Computed values

interstitial H in the Ru(0001) subsurface, areal hydrogen concentration 1.7 nm⁻², lowest-energy configuration with the atom 2.15–4.3 Å below the surface / BEEF-vdW on rescaled rev-vdW-DF2 geometries / E_abs = E(host + H) − E(host) − ½ E(H2, gas) 0.53 eV
rutile SnO2 in P42/mnm, Tc on Sn's site, charge +2, spin 1/2, about D2h symmetry, nucleus: Sn with 6 O at 2.04 to 2.17 Å, 3.76 Å from the atom with the most spin, mean of 4 alike / DD-PBE0 on HSE06 geometries (remark: the isotropic part lacks core polarization) / isotropic ¹¹⁹Sn hyperfine coupling constant A_iso -56.8 MHz / ¹¹⁹Sn dipolar hyperfine coupling T (A∥ = a_iso + 2T) -4.50 MHz
Si0.5Ge0.5(100)(2×1) with two H per dimer (one on each atom), etch step (*Ge)2(*SiH)Ge• + CF3I(g) → (*Ge)2(*SiH)GeI + CF3(g) (the dangling bond taking I from CF3I), simulation cell of 1.22 nm² / HSE06-D3(BJ)//r²SCAN+rVV10 with a ωB97M-V cluster correction (remark: not checked against measurements; one random arrangement of the alloy) / initial-state adsorption energy Ead (negative for binding) -0.39 eV / overall reaction energy (isolated reactants to isolated products) -0.37 eV / energy of the adsorbed products relative to the separated reactants -0.48 eV / desorption energy E_des of the volatile product 0.11 eV
bare, unpassivated (0001) surface of the α polymorph of Al2O3, Cl atom (bonded to Al of the surface) of reacted WCl6 (split into Cl5OW (with O from the slab, on Al) and Cl (on Al)), surface concentration Γ = 0.73 nm⁻² / r²SCAN ΔSCF on r²SCAN+rVV10 geometries (remark: not checked against measurements; other products may be lower) / Cl 2p3/2 binding energy shift relative to Cl bonded to W in gas-phase WCl6 -1.80 eV / initial-state contribution to the chlorine 2p3/2 chemical shift from chlorine bonded to tungsten in WCl6 vapour -1.90 eV / final-state contribution to the Cl 2p3/2 core-level shift relative to Cl bonded to W in gas-phase WCl6 0.10 eV
ZnO (P63mc) with I on 1.39% of the O sites (5.9×10²⁰ cm⁻³), periodic array of neutral dopants, at the undoped r2SCAN lattice, no spin-orbit coupling / DFT-r2SCAN (remark: the same calculation in HSE06 missed its lab check) / calculated change in the gap between the host-like VBM and CBM on doping 0.011 eV
amorphous In-Ga-Zn oxide (In:Ga:Zn = 1:4:1), Ga atom (bonded to 4 O; 3.40 Å from the defect) at interstitial H (charge -1; as H on metal; nearest metals Ga at 1.6 Å, Zn at 2.7 Å, Ga at 3.1 Å, Ga at 3.2 Å and Zn at 3.3 Å) / HSE06 on r²SCAN geometries (remark: such values missed their lab check; a learned potential made the glass; usually not the lowest form at this charge) / ⁷¹Ga QCC (C_Q) -14.6 MHz
hydroxylated monoclinic ZrO2(-111), with 4.5 bridging OH per nm², surface Zr atom (bonded to 6 O, and to O of the adsorbate; 1.5 Å below the adsorbate-free surface's top heavy atom) beside intact adsorbed BuPO3H2, coverage 0.75 per nm² / HSE06 ΔSCF on r²SCAN+rVV10 geometries (remark: its lab check passed, but had no case like this; its calibration, in a metal, may not carry over; at best metastable, as a reacted form is lower; less sure for a transition metal in a compound) / BE(Zr 3d5/2) relative to E_vac of the surface prior to adsorption (single-line experimental calibration) 186.01 eV
BN in F-43m, interstitial Zn, neutral / PBEsol (partly with r²SCAN force constants) + T-matrix and Boltzmann transport (remark: the same calculation in r2SCAN missed its lab check; from a small supercell, whose images affect the defect strongly) / defect concentration giving ΔκL/κL,0 = −10% at room temperature 1.4e+18 cm⁻³ / defect concentration giving ΔκL/κL,0 = −50% at room temperature 2.3e+19 cm⁻³
the reaction AlH(CH3)2* → Al(CH3)2* + H* on Al-terminated RuAl(100) precovered with 2.5 acac per nm², 1.61 nm² cell, acac: acetylacetonate / r²SCAN+rVV10//rev-vdW-DF2 (remark: this method puts whole depositions too far uphill) / surface reaction energy ΔE, each adsorbate in its own cell 0.29 eV
bixbyite In2O3 in Ia-3, Ir on In's site, on the In site with 6 O neighbours at a mean 2.18 Å, net spin 2 μB at charge +2 and 1 μB at charge +1 / DFT-HSE06 (remark: such energies were too low in their lab check) / classical (Franck-Condon) emission energy for radiative electron capture at charge +2 0.64 eV / vertical absorption energy for exciting an electron from the defect at charge +1 to the conduction band 2.16 eV
anatase TiO2(001) with a terminal hydroxyl coverage of 4.7 OH/nm², reaction O-H* + Ti(C5Me5)(OMe)3 → O-Ti(OMe)3* + C5Me5H (first ligand exchange), A = 1.28 nm² per surface cell / r²SCAN+rVV10 / interatomic distance of the newly created Ti-O bond in the reaction product 1.87 Å
magnesium oxide in Fm-3m, aluminum replacing magnesium neighboring sodium replacing magnesium (AlMg–NaMg), defect charge of 0 / DFT-r2SCAN (remark: such values missed their lab check) / initial-state chemical shift of the O 1s binding energy with respect to the defect-free host, averaged over 2 atoms located 1.5 Å from the center of the defect 0.00 eV / initial-state chemical shift of the O 1s binding energy with respect to the defect-free host, averaged over 2 atoms located 2.5 Å from the center of the defect 0.45 eV / initial-state chemical shift of the O 1s binding energy with respect to the defect-free host, averaged over 2 atoms located 2.7 Å from the center of the defect -0.53 eV / initial-state chemical shift of the O 1s binding energy with respect to the defect-free host, averaged over 2 atoms located 3.2 Å from the center of the defect 0.39 eV / initial-state chemical shift of the O 1s binding energy with respect to the defect-free host, averaged over 2 atoms located 3.4 Å from the center of the defect -0.51 eV
alpha-gallium oxide, nitrogen replacing oxygen (NO), q = +5, N relaxed into a vacancy–N_i-like complex, phonon–electron scattering omitted, n_def = 1 × 10^20 cm^-3, directional avg. / HSE06 (partly with r²SCAN force constants) + T-matrix and Boltzmann transport (remark: the same calculation in r2SCAN missed its lab check on dopants that give free carriers; the defect's scattering is probably a little low) / phonon thermal conductivity at 200 K 13.1 W/m·K / phonon thermal conductivity at 400 K 7.58 W/m·K / phonon thermal conductivity at 600 K 5.54 W/m·K
free-standing (0001) film of 6 cation layers cut from hexagonal (P-3m1) La2O3, orientation referred to a 3.9 × 3.9 × 6.1 Å cell, 2×2 in-plane repeat, clean slab, 2 Sr replacing La and 1 O vacancy per 53 Å² lateral cell, dopants at the surface cation layer / r²SCAN+rVV10 (remark: not checked against measurements) / average bond-vector distortion on doping, cation layer 1 counted from the dopant side 0.57 Å / average bond-vector distortion on doping, cation layer 2 counted from the dopant side 0.11 Å / average bond-vector distortion on doping, cation layer 3 counted from the dopant side 0.03 Å / average bond-vector distortion on doping, cation layer 4 counted from the dopant side 0.02 Å / average bond-vector distortion on doping, cation layer 5 counted from the dopant side 0.01 Å / average bond-vector distortion on doping, cation layer 6 counted from the dopant side 0.01 Å
amorphous oxide with a metal composition of In:Ga:Zn = 3:1:1, In atom (with a share of the trapped electrons; neighbours O at 2.14, 2.14 and 2.17 Å; nearest metal Ga at 2.65 Å; 1.52 Å from the defect) at an O vacancy (charge 0; the missing O was bonded to 1 In and 2 Ga; nearest metals In at 1.5 Å, Ga at 1.6 Å, Ga at 2.4 Å, Zn at 2.7 Å and In at 3.4 Å) / DFT-r2SCAN (remark: not checked against measurements; a learned potential made the glass; with the core hole its sign may differ) / initial-state In 1s binding energy relative to the average for indium in the defect-free film 0.48 eV / change in the atom's initial-state In 1s binding energy on introducing the defect 0.57 eV
ordered AlSb0.75As0.25 in P-43m, germanium replacing antimony (GeSb), ordered alloy, chemical potentials referenced to the elemental phases / r²SCAN+rVV10 with HSE06 band edges (remark: not checked against measurements) / defect formation energy E^f for a mid-gap Fermi level 0.76 eV / most stable charge state with the Fermi level at midgap -1 e
dissociation of adsorbed SiH3N(CH3)2 into adsorbed N(CH3)2 and SiH3 on the Si-terminated (112) surface of tetragonal MoSi2 carrying 8.1 CO per nm², in-plane cell area 1.24 nm² / RPBE//rev-vdW-DF2 (remark: the surface itself rearranges; the layer rearranges into a lower form than its reference; the layer has a lower arrangement that the search missed; counts from the reactant's rearranged layer; the top may be too high, as its layer is in a higher form than the reactant's; may include a further rebuilding of the surface; the reactant is unbound in this method, so this means little) / intrinsic activation energy of the surface step, from the adsorbed reactant 3.63 eV
cubic cadmium sulfide in F-43m, silver interstitial (Ag_i) / HSE06 + a hydrogenic model with r²SCAN's band mass (remark: a lower state may be missing; less sure for a partly filled d or f shell; this method missed its lab check) / (+/0) defect level above the top of the valence band 2.08 eV / donor ionization energy (+/0) 0.03 eV
bare Mo(110), band of the antisymmetric Mo-N stretch of N bonded to two C and two Mo (mixed with the skeletal bend at N bonded to two C and two Mo; one mode per cell) at the reacting site before the step NMe2* + H* → HNMe2 (earlier: HNMe2 dissociates at a bond to H), 1.1 nm² cell / rev-vdW-DF2 (remark: such values missed their lab check in r2SCAN+rVV10) / wave number (harmonic) 397 cm-1
wurtzite gallium nitride, beryllium interstitial (Be_i), defect charge of +2 / DFT-r2SCAN (remark: such values missed their lab check) / initial-state chemical shift of the N 1s binding energy with respect to the defect-free host, averaged over 3 atoms located 1.7 Å from the center of the defect 1.44 eV / initial-state chemical shift of the N 1s binding energy with respect to the defect-free host, averaged over 3 atoms located 3.0 Å from the center of the defect 0.79 eV / initial-state chemical shift of the N 1s binding energy with respect to the defect-free host, averaged over 3 atoms located 3.4 Å from the center of the defect 0.84 eV
FSG (SiOF) with 7 at.% F (modeled as Si36F8O68), reaction Si-O + HBr → Si-Br + H-O of one molecule with one Si-O bond, at one 1.59 Å bond picked as typical, with the attacked Si bonded to 1 F and 3 O, and the leaving O to 2 Si at an angle of 153° to the bond / r²SCAN+rVV10 (remark: the glass is a bond-switching model) / calculated Eg(Γ) before the molecule arrives 6.39 eV / calculated band gap Eg of the simulation cell (Γ point, pre-reactive complex) 5.38 eV
amorphous oxide of Ga and Zn in the atomic ratio 1:5, O atom (bonded to 1 Ga and 3 Zn; 2.99 Å from the defect) at an O vacancy (charge +2; the missing O was bonded to 1 Ga and 3 Zn; nearest metals Zn at 2.2 Å, Zn at 2.4 Å, Zn at 2.8 Å, Ga at 2.9 Å and Ga at 3.1 Å) / DFT-r2SCAN (remark: such values missed their lab check; a learned potential made the glass; includes a lasting rearrangement of the glass) / C_Q (e²qQ/h) of ¹⁷O 3.94 MHz / EFG tensor asymmetry 0.48
NH2NH(ad) on a Rh(211) slab preloaded with 1.7 acac ligands per nm², 1.78 nm² cell, acac: acetylacetonate / optB88-vdW//rev-vdW-DF2 (remark: the same calculation in rev-vdW-DF2 missed its lab check on clean surfaces; the clean surface was searched harder than the layer; the clean surface's cell may differ in width) / E_ads − E_ads(clean surface), positive if weaker 0.17 eV
amorphous oxide of In and Zn in the atomic ratio 1:1, O atom (bonded to 1 In and 3 Zn; 3.93 Å from the defect) at interstitial H (charge -1; as H on metal; nearest metals Zn at 1.7 Å, Zn at 1.8 Å, Zn at 2.8 Å, Zn at 3.1 Å and In at 3.5 Å) / DFT-r2SCAN (remark: such values missed their lab check; a learned potential made the glass; usually not the lowest form at this charge) / C_Q (e²qQ/h) of ¹⁷O -2.03 MHz / EFG tensor asymmetry 0.77
ferroelectric orthorhombic (Pca2_1) ZrO2 with 1.56% uncompensated oxygen vacancies (per O site), Zr32O63 supercell of a (001) film at +2% biaxial strain, uniform switching path through the tetragonal structure / HSE06 on r²SCAN+rVV10 geometries / calculated band gap Eg (at the transition state) 2.26 eV
silver in Fm-3m, dissolved Ti / DFT-r2SCAN (remark: this method missed its lab check on differences between solutes) / equilibrium activation energy for diffusion by the vacancy mechanism, relative to its most stable site 1.55 eV
a Si dangling bond (backed by two Si and one O) with added CH3 near the interface of SiO2 on Si0.75Ge0.25(001) strained to Si, 0.8 Å into the Si0.75Ge0.25 from interface 2 / DFT-r2SCAN (remark: one site in one model; shallow levels aren't counted; a lower structure may be missing; its depth differs with its charge) / equilibrium defect charge state across the full band gap of Si0.75Ge0.25 0.00 e
gaseous SnCl3(OtBu), name: (tert-butoxo)trichlorotin / G0W0@ωB97X-D3(BJ)//ωB97X-D3(BJ) / negative of the energy of occupied level 1 relative to vacuum, counted from the highest, degenerate levels grouped 10.8 eV
non-polar orthorhombic (Pbcn) ZrO2 with Ba on 6.25% of the cation sites and Ta on 12.5% of the cation sites, stress-free, one quasi-random Zr26Ta4Ba2O64 cell / r²SCAN+rVV10 / mean atomic charge of Ta from Bader analysis 3.03 e / mean atomic charge of Zr from Bader analysis 2.69 e / mean atomic charge of Ba from Bader analysis 1.57 e / mean atomic charge of O from Bader analysis -1.33 e
SiHCl3 adsorbed on the Ru/Si-terminated (110) facet of RuSi with CsCl-type structure at an Cl precoverage of 7.2 per nm², in-plane cell area 0.97 nm² / rev-vdW-DF2 / total net Bader charge summed over the adsorbate atoms 0.01 e / ΔWF on adsorption -0.33 eV / highest adsorbate normal-mode frequency (harmonic approximation) 2236 cm-1
ordered Hf0.5Zr0.5O2 in Pc, silicon replacing hafnium neighboring a hydrogen interstitial (Si_Hf–H_i), polar orthorhombic phase, Hf and Zr in alternate (001) planes, charge 0, spin 1/2, about C1 symmetry, nucleus: O with 1 H at 1.00 Å, 2 Zr at 2.17 to 2.29 Å and 1 Hf at 2.22 Å, 2.81 Å from the atom with the most spin / DFT-HSE06 (remark: this charge is never the stable one) / local p-channel spin population (PAW-sphere projection) 0.072 electrons
regular Si-O bond near the interface of SiO2 on relaxed Si0.25Ge0.75(001), 0.4 Å into the Si0.25Ge0.75 from interface 1, total charge 0, reaction: Si-O + H2 → Si-H + H-O / r²SCAN+rVV10 + transition-state theory with a kT/h prefactor (remark: one path at one site in one model; not checked against measurements) / log10 of the ZPE-corrected forward rate constant in s⁻¹ at 125 °C -15.0 / log10 of the ZPE-corrected forward rate constant in s⁻¹ at 400 °C -3.4